Formula  Symmetry  Case  Method  Mean outward shift of the defect site's first shell of neighbours [Å]  Largest shift of a host atom [Å]
Sc₆P₃As₂Sb  C2/m, no. 12  point defect V_{Sc}⁰ (next to 2 As, 3 P and 1 Sb), 36-atom cell  DFT (r2SCAN)  -0.019  0.320
TiNbWAl9  Cm  neutral Al vacancy (next to 8 Al, 1 Nb and 3 Ti), 36-atom cell  DFT (r2SCAN)  -0.042  0.105
PtAgCu3  I4mm  neutral Ag-on-Pt antisite, 25-atom cell  DFT (r2SCAN)  0.014  0.027
MgSnIn4Se8  R3m  neutral Sn-on-Se antisite (next to 3 In and 1 Mg), 28-atom cell  DFT (r2SCAN)  0.026  0.299
LaZnGa₃  I4mm, no. 107  point defect La_{Zn}⁰, 25-atom cell  DFT (r2SCAN)  0.365  0.613
TiMoC  R3m, no. 160  point defect V_{Ti}⁰ (site 1 of 2), 24-atom cell  DFT (r2SCAN)  0.025  0.133
Mg₃Pd₂AuGa₃  P6̄2m, no. 189  point defect V_{Ga}⁰, 27-atom cell  DFT (r2SCAN)  -0.009  0.200
Y6SiAs2Se3  C2/m  neutral Se vacancy (site 2 of 2), 36-atom cell  DFT (r2SCAN)  0.006  0.031
Cd₄S₃Te  Pm, no. 6  point defect V_{Cd}⁰ (site 2 of 4), 32-atom cell  DFT (r2SCAN)  -0.018  0.150
Zr₃V₂C₅  R3̄m, no. 166  point defect Vac_{C}⁰ (next to 6 V), 40-atom cell  DFT (r2SCAN)  0.147  0.151
Y₈GeAs₃Te₃  R3̄m, no. 166  point defect V_{Y}⁰ (6-fold site), 30-atom cell  DFT (r2SCAN)  -0.012  0.109
Mg₄Rh₂AuCu  R3̄m, no. 166  point defect Rh_{Cu}⁰, 32-atom cell  DFT (r2SCAN)  -0.029  0.034